With rMS-RPBEl, we obtain for LaIr2SnSi [I4mm] a volume of 20 Å³ per atom.
Calculations on NiPd2Fe [#123] with r²SCAN yield a bulk elastic modulus of 192 GPa.
Calculations on InGaNAs [#25] with PET-OMAD-S (machine-learned potential) yield a formation energy of -0.1 eV atom⁻¹.
With PET-OMat-S (machine-learned potential), we obtain for Ba2Mg4AlSn3 [P-4m2] (remark: without LO-TO splitting) a maximum zone-center phonon frequency (no LO-TO splitting) of 258 1/cm.
Calculations on Hf2NbSi2Ge [#65] with r²SCAN yield a formation energy of -0.4 eV atom⁻¹.
Calculations on Cs2H2Te [#15] (+2% biaxial strain in the (010) plane, other dimensions held) with r²SCAN (remark: doubtful) yield a harmonic mean of the directional hole effective masses of 2.538 mₑ.
With GGA-PBEsol, we obtain for MoCu [#166] a volume of 14 Å³ per atom.
Calculations on Ta4MoIr3 [I4/mmm] with GGA-PBEsol yield an average DOS within approximately ±0.2 eV of the Fermi level of 0.911 states/eV per atom.
With rVV10, we obtain for UCuGe [P-6m2] a magnetic moment of 1.0 μ_B/atom.
Calculations on ZrAgAl [#189] with OFR2 yield an average DOS within approximately ±0.2 eV of the Fermi level of 0.390 states/eV per atom.
With WC, we obtain for Pb2LiCuS2F2 [#115] (-3.6% biaxial strain in the (001) plane) a calculated minimum direct band gap of 1.539 eV.
With r²SCAN, we obtain for Nb8In [I4/mmm] a bulk elastic modulus of 163 GPa.
Calculations on HfTeHI [#160] (+6.75% shear strain between [1-100] and [0001]) with DD-PBE0 yield a calculated E_gap of 1.9 eV.
Calculations on MnP-type NiGe (+2.4% shear strain between [100] and [001]) with GGA-PBEsol yield an average DOS within approximately ±0.2 eV of the Fermi level of 0.301 states/eV per atom, a ΔE vs. the undeformed cell of 2.727 meV atom⁻¹ and a stress in shear of 2.761 GPa.
Calculations on MoW6 [C2/m] with r²SCAN yield a calculated density of 17.85 g/cm3, an avg. NN distance rNN of 2.744 Å, a lattice parameter a of 18.22 Å, a cell parameter along the b axis of 4.481 Å, a c of 2.747 Å and a conventional-cell β of 95.79 deg.
Calculations on KNbS2 [#187] with MVS (remark: doubtful) yield a CBM effective mass of 0.50 mₑ.
Calculations on W2MoPt [#166] with GGA-PBEsol yield a formation energy of 0.2 eV atom⁻¹.
Calculations on AgBC4N4 [P-43m] with PET-OMat-S (machine-learned potential) yield a volume of 19 Å³ per atom.
With SCAN, we obtain for MgSnS3 [C2/c] (remark: doubtful) a harmonic mean of the directional hole effective masses of 1.375 mₑ.
Calculations on Cs2CrClBr5 [#107] (spins ferromagnetic) with MGGAC yield a magnetic moment of 0.2 μ_B/atom.
With DFT-LDA, we obtain for CrPt6In [#123] a magnetic moment of 0.3 μ_B/atom.
With r²SCAN, we obtain for Cs4CuHgAs2 [C2/m] an average nearest-neighbor distance at the 2-coordinate Hg site of 2.596 Å.
Calculations on PbRuO3 [P21/m] (at 4 GPa) with DFT-LDA yield a calculated E_gap of 0.4 eV.
With HSE, we obtain for AgAuCu3In [P-3m1] (P-3m1 order with 0% unlike pairs) (remark: doubtful: it includes the strain energy of another functional's geometry) an energy relative to the ordered P3m1 structure of 25.04 meV atom⁻¹.
With GGA-PBEsol, we obtain for HfNi5 [#65] a formation energy of -0.3 eV atom⁻¹.
With GGA-PBEsol, we obtain for HfZrAg [#123] a formation energy of -0.1 eV atom⁻¹.
With DFT-LDA, we obtain for rutile NiO2 (remark: doubtful: it includes the strain energy of another functional's geometry) a ΔE relative to P-3m1 of 64.95 meV atom⁻¹.
With r2SCAN+rVV10, we obtain for Sn2S2SeTe [#8] a lattice parameter a of 14.12 Å, a cell parameter along the b axis of 3.832 Å, a c of 6.605 Å, a calculated density of 5.333 g/cm3, an avg. NN distance rNN of 2.676 Å and a conventional-cell β of 117.7 deg.
With r2SCAN+rVV10, we obtain for HfRuCl6 [#162] a formation energy of -1.6 eV atom⁻¹.
With GGA-PBEsol, we obtain for KPdF6 [#166] (-3.6% uniaxial strain along [1-100]) an average DOS within approximately ±0.2 eV of the Fermi level of 1.113 states/eV per atom, a ΔE vs. the undeformed cell of 2.662 meV atom⁻¹ and a longitudinal stress in uniaxial tension (+) or compression (−) of -1.533 GPa.
Calculations on Zr7In [#65] (at 3 GPa) with GAM yield a volume of 23 Å³ per atom.
Calculations on Cu2SiSe3 [Cm] (Cm order with 56% unlike pairs) with r²SCAN yield an energy relative to the ordered Imm2 structure of 0.000 meV atom⁻¹.